Calculated properties

With Boltzmann equation in the hybrid HSE06, with Zr's mass set to 12, we obtain for Na2ZrTe3 [C2/m] (temperature: 300, mass of: Zr, mass: 12.0) a share of the lattice thermal conductivity that is tunnelling between modes at 300 K by the Boltzmann equation in HSE06, with one element's mass changed of 26.06 %, a share of the heat-carrying phonons' scattering that is by four-phonon collisions at 300 K by the Boltzmann equation in HSE06, with one element's mass changed of 17.4 %, a free path beyond which half of the heat is carried at 300 K by the Boltzmann equation in HSE06, with one element's mass changed of 9.3 nm, a lattice thermal conductivity along a at 300 K by the Boltzmann equation in HSE06, with one element's mass changed of 1.14 W/(m K), a lattice thermal conductivity along b at 300 K by the Boltzmann equation in HSE06, with one element's mass changed of 1.02 W/(m K) and a lattice thermal conductivity along c at 300 K by the Boltzmann equation in HSE06, with one element's mass changed of 0.70 W/(m K).
Calculations on monoclinic Ag2HgSnTe2S2 [#5] with DFT-HSE06 yield a calculated band gap of 0.7 eV.
With DFT-r2SCAN, we obtain for L12 ScPt3 a bulk modulus of 219 GPa.
With DFT-PBEsol, we obtain for ZrTa3N4 [Pm-3m] a formation energy of -1.3 eV per atom.
With DFT-HSE06, we obtain for monoclinic GeTa2O6 [#15] a net magnetic moment of 0.0 μB per atom.
With DFT-r2SCAN, we obtain for tetragonal Mo3Si4 [#139] a bulk modulus of 228 GPa.
Calculations on orthorhombic Hf3InN [#63] with the Boltzmann equation for a metal (r2SCAN, scaled by Ziman's formula, with PBEsol's spin-orbit correction) yield a phonon-limited resistivity at 77 K by Ziman's formula in r2SCAN, with any correction for spin-orbit coupling of 5.48 μΩ cm.
Calculations on tetragonal LaRhAl6 [#123] with isotropic Eliashberg theory in r2SCAN yield a superconducting temperature by isotropic Eliashberg theory in r2SCAN, with any correction for spin-orbit coupling of 0.0 K.
With DFT-HSE06, we obtain for LiAlS2 [Pna21] a calculated least direct gap of 5.40 eV.
Calculations on the (111) surface of Ti3MnCo4 [Im-3m] with DFT-r2SCAN yield a surface energy of 2.7 J/m².
With DFT-HSE06, we obtain for monoclinic SrLa2WO7 [#14] a calculated band gap of 4.5 eV.
With Boltzmann equation in the hybrid HSE06, with Te's mass set to 19, we obtain for orthorhombic HfSbTe [#71] (temperature: 300, mass of: Te, mass: 19.0) (remark: without scattering by electrons; metallic, and in good metals electrons carry most of the heat; the lattice part leaves out scattering by electrons, so may be too high) a lattice thermal conductivity along b at 300 K by the Boltzmann equation in HSE06, with one element's mass changed of 15.11 W/(m K) and a lattice thermal conductivity along c at 300 K by the Boltzmann equation in HSE06, with one element's mass changed of 10.07 W/(m K).
Calculations on orthorhombic Sc3Ni4Ge4 [#71] with DFT-r2SCAN yield a volume of 15 Å³ per atom.
With DFT-r2SCAN, we obtain for Sr6CdZr(BO3)6 [R-3] a lattice thermal conductivity in its best direction at 300 K by the Boltzmann equation in r2SCAN of 1.62 W/(m K).
Calculations on triclinic Cu3Zn(P2O7)2 [#1] with r2SCAN+U yield a formation energy of -2.0 eV per atom.
Calculations on tetragonal Mg2ZrSn [#123] with r2SCAN+rVV10 yield a shear modulus of 54 GPa and a Young's modulus of 131 GPa.